DFT results

| compound | symmetry | case | theory | remark | result |
|---|---|---|---|---|---|
| α-cristobalite SiO2(101) with 4.9 single silanols per nm² | - | reaction Sn-O-H* + LaCp3 → Sn-O-La(C5H5)2* + CpH (next cycle's ligand exchange; following O-H* + SnCl4 → O-SnCl3* + HCl and then O-SnCl3* + H2O → O-SnCl2(OH)* + HCl and then O-SnCl2(OH)* + H2O → O-SnCl(OH)2* + HCl and then O-SnCl(OH)2* + H2O → O-Sn(OH)3* + HCl; the grafted Sn is bonded to one O and one OH of the surface), 1.63 nm² cell | HSE06-D3(BJ)//r2SCAN+rVV10 | r2SCAN+rVV10 missed its lab check on barriers; the starting surface has a lower form | activation barrier (from the adsorbed state) 0.89 eV; transition-state energy (relative to the separated reactants) -0.69 eV; reverse barrier (from the adsorbed products) 0.55 eV |
| hexagonal GeO2 | - | Al–vacancy complex (Al_Ge–V_O), charge 0, spin 1/2, about C1 symmetry, nucleus: O with 2 Ge at 1.74 to 1.75 Å, 3.32 Å from the atom with the most spin | r2SCAN on HSE06 geometries | - | quadrupole coupling eQVzz/h of ¹⁷O -7.23 MHz; net spin on the atom (in its Voronoi cell) 0.013 electrons |
| zinc-blende GaP | F-43m | O on P's site next to interstitial H, charge +1, spin 1/2, about Cs symmetry, nucleus: Ga with 1 H at 2.19 Å and 3 P at 2.33 to 2.34 Å, with the most spin | r2SCAN on HSE06 geometries | this charge is never the stable one | net spin on the atom (in its Voronoi cell) 0.275 electrons |
| beta-Ga2O3 | - | N–H complex (N_O–H_i), O site, CN = 3 (Ga), d_avg = 1.91 Å, M = 1 μB (q = +3), 0 μB (q = +2), metastable at q = +2 | r2SCAN | the pair isn't bound at some charges; such barriers missed their lab check, and real ones can be far lower | classical capture barrier from the configuration-coordinate curves (electron capture at charge +3) 0.10 eV |